DFT results

* bare Ru(0001), one impact of a neutral 25 eV O atom, incident along the normal, aimed at a point 0.1 Å from the highest Ru atom, on a line that passes 0.10 Å from Ru at the top and 1.48 Å from Ru 2.0 Å below the top, slab at 0 K: r2SCAN molecular dynamics (remark: the pseudopotentials make the closest collision's repulsion too high; one trajectory, not a mean) maximum depth d_max of O below the topmost host atom (negative above it) -1.08 Å, minimum projectile–Ru distance along the trajectory 1.10 Å, max. recoil energy (target Ru atoms) 11.37 eV